{"compound": "bare Cu(111)", "system": "intact adsorbed ScCp3, coverage 1.14 per nm²", "method": "r²SCAN on r²SCAN+rVV10 geometries", "remark": "partly dissociated, with a bond stretched by over 18%", "Φ (with adsorbate) [eV]": 3.31}
{"compound": "W(110), with half a layer of O in threefold hollows (2×1)", "system": "adsorbed product of the step HfCl4 → HfCl3* + Cl*, coverage 0.88 per nm²", "method": "r²SCAN on r²SCAN+rVV10 geometries", "remark": "the product may have lower forms", "Φ (with adsorbate) [eV]": 5.12}
{"compound": "bare, unpassivated (001) surface of the C54 polymorph of TiSi₂", "system": "reacted GeCl4 (split into Ge (on Si) and 4 × Cl (on Ti)), coverage 0.64 × 10¹⁴ cm⁻²", "method": "r²SCAN on r²SCAN+rVV10 geometries", "remark": "the thin slab distorts; the surface is metastable, as it has a lower form; other products may be lower", "Φ (with adsorbate) [eV]": 4.80}
{"compound": "bare, unpassivated (100) TiN", "system": "adsorbed product of the step H2 → H* + H* (H2 dissociates at a bond to H), coverage 0.86 × 10¹⁴ cm⁻²", "method": "r²SCAN on r²SCAN+rVV10 geometries", "remark": "the product may have lower forms", "Φ (with adsorbate) [eV]": 3.68}
{"compound": "(0001) face of ruthenium with 25% of its hcp hollows filled by oxygen in a 2×2 superstructure", "system": "intact adsorbed SF4, coverage 0.99 × 10¹⁴ cm⁻²", "method": "r²SCAN on r²SCAN+rVV10 geometries", "remark": "at best metastable, as a reacted form is lower; a bond of the surface opens", "Φ (with adsorbate) [eV]": 5.88}
{"compound": "pristine Mo(110)", "system": "intact adsorbed WOCl4, coverage 0.89 × 10¹⁴ cm⁻²", "method": "r²SCAN on r²SCAN+rVV10 geometries", "remark": "partly dissociated, with a bond stretched by over 18%; at best metastable, as a reacted form is lower", "Φ (with adsorbate) [eV]": 5.15}
{"compound": "pristine Ir(111)", "system": "adsorbed product of the step C5H5* → C5H4* + H* (earlier: Cp is adsorbed alone), coverage 0.98 × 10¹⁴ cm⁻²", "method": "r²SCAN on r²SCAN+rVV10 geometries", "remark": "the product may have lower forms", "Φ (with adsorbate) [eV]": 4.61}
{"compound": "clean Si-Co-Si trilayer-terminated CoSi₂(111)", "system": "intact adsorbed HfI4, coverage 0.91 × 10¹⁴ cm⁻²", "method": "r²SCAN on r²SCAN+rVV10 geometries", "remark": "at best metastable, as a reacted form is lower", "Φ (with adsorbate) [eV]": 4.99}